PET-OMAD-S (machine-learned potential) predicts that CsCl-type ScIr has a K0 of 164 GPa.
rMS-RPBEl gives BaNa2Y (space group P4/mmm, no. 123) a near-Fermi-level density of states (DOS, window half-width ≈ 0.2 eV) of 1.488 states/eV per atom.
GGA-PBEsol predicts that Ra2LaSbO6 (space group R-3) has a lowest zone-center optical phonon frequency (negative if imaginary) of 16.42 cm⁻¹, a relative permittivity εr (electronic contribution, averaged over directions) of 4.475, an orientationally averaged refractive index in the long-wavelength limit of 2.115 and a Δn (ne − no) of -0.006.
PET-MAD-S 1.6 (machine-learned potential) gives Ga3PAsSb (space group P3m1, no. 156) a Hill-averaged shear modulus GH of 38.45 GPa, a Hill Young's modulus EH of 95.52 GPa, a C11 of 116.8 GPa, a C12 of 35.60 GPa, a C13 of 29.84 GPa and a C33 of 132.1 GPa.
EV93 predicts that Zr2CrMn2Fe (space group C2/m, no. 12) (remark: doubtful) has a computed band-gap energy of 0.00 eV.
r2SCAN+rVV10 gives Pd3TeSe5 (space group R3) a near-Fermi-level density of states (DOS, window half-width ≈ 0.2 eV) of 0.401 states/eV per atom.
optB88-vdW predicts that Ni2AgZn (space group Fm-3m, no. 225) (at 16 GPa) has a near-Fermi-level density of states (DOS, window half-width ≈ 0.2 eV) of 0.324 states/eV per atom.
PET-MAD-S 1.6 (machine-learned potential) predicts that GaAl2NP2 (space group Cm, no. 8) has a K0 of 107 GPa.
rVV10 gives K2CaMgAs2 (space group P-4m2, no. 115) a computed band-gap energy of 1.08 eV.
SCAN gives In2Al3P5 (space group I-4m2, no. 119) (at 3 GPa) a volume of 21.6 Å³/atom.
GGA-PBEsol gives LaNiCuSi2 (space group I-4m2, no. 119) a volume of 16.2 Å³/atom.
r2SCAN+D3(BJ)-ATM gives MgBiS2Br (space group C2/m, no. 12) a relative permittivity εr (electronic contribution, averaged over directions) of 6.339 and an orientationally averaged refractive index in the long-wavelength limit of 2.518.
SevenNet-0 (machine-learned potential) predicts that In3Al2GaSb6 (space group P31m, no. 157) ((0001) in-plane biaxial strain of -0.75%) has a lowest zone-center optical phonon frequency (negative if imaginary) of 42.82 cm⁻¹.
r²SCAN gives In5Ga2P5As2 (space group R3m, no. 160) (at 3 GPa) a lowest zone-center optical phonon frequency (negative if imaginary) of 30.19 cm⁻¹.
HSE gives GaSbO4 (space group F-43m, no. 216) a lowest zone-center optical phonon frequency (negative if imaginary) of -124.5 cm⁻¹.
GGA-PBEsol gives C15 NbCr2 (space group Fd-3m, no. 227) a lowest zone-center optical phonon frequency (negative if imaginary) of 195.6 cm⁻¹.